Computed values

Within r2SCAN+rVV10, the reaction N-H* + Ta(OEt)5 → N-Ta(OEt)4* + EtOH (first ligand exchange) on β-Si3N4(0001) functionalized with 6.0 NH2 and 6.0 NH per square nanometer (1.50 nm² cell) is found to have a H-O distance at the transition state (a bond that the reaction forms) of 1.14 Å, a Ta-N distance at the transition state (a bond that the reaction forms) of 2.17 Å, a N-H distance at the transition state (a bond that the reaction breaks) of 1.39 Å, a Ta-O distance at the transition state (a bond that the reaction breaks) of 2.24 Å and a lower bound on the transition state's imaginary frequency of 778 cm-1.